First-principles data

DFT-r2SCAN predicts that a Ga dangling bond (backed by two As and one O) with added OH near the interface of Al2O3 on Ga-terminated GaAs(001) (0.5 Å into the GaAs from interface 2, the lower cation-terminated (001) face of GaAs against Al2O3) (remark: one site in one model; shallow levels aren't counted; a lower structure may be missing) has a stable charge across the gap of GaAs of 0.00 e.